Simulation summary

1. ZrB2 [P6/mmm], Sn on Zr's site, rich limits set by the pure elements or spontaneous vacancies, ignoring other compounds: DFT-r2SCAN (remark: not checked against measurements; may not be converged with the cell's size) dissolution energy of Sn from bulk Sn (Zr-rich) 6.68 eV, dissolution energy of Sn from bulk Sn (B-rich) 3.48 eV